Simulation summary

NiCo6Si7 [C2/m], neutral interstitial boron, cell size N_atoms = 28 | PBEsol | maximum host-atom displacement Δr_max 0.841 Å
La2Pt6Pd2P [Cm], neutral La interstitial, 33-atom cell | r2SCAN | maximum host-atom displacement Δr_max 2.691 Å
Pt3ScLa2Si4 [P-4m2], neutral native platinum interstitial, cell size N_atoms = 30 | r2SCAN | maximum host-atom displacement Δr_max 1.204 Å
Ge4Si5C3 [P3m1], neutral C vacancy (site 2 of 3), 36-atom cell | r2SCAN | maximum host-atom displacement Δr_max 0.339 Å